First-principles data

Ge dangling bond (backed by three O) with added H near the interface of nitrided GeO2 on Ge(001), 5.1 Å from interface 1 on the amorphous GeO2 side / HSE06 (remark: one site in one model; the defect moves or rebonds away from this site; a lower structure may be missing; not checked against measurements) / binding energy (positive if bound) relative to interstitial H 5.1 Å into the amorphous GeO2 (Fermi level at the VBM of Ge) 0.88 eV / binding energy (positive if bound) relative to interstitial H 5.1 Å into the amorphous GeO2 (Fermi level at mid-gap of Ge) 1.55 eV